At the PET-OMAD-S (machine-learned potential) level, In2PTe (P4/mmm) (remark: doubtful: the cell and its end members may not have kept one structure) shows an alloy formation enthalpy from the Fm-3m parent compounds InTe and InP of 104.7 meV atom⁻¹.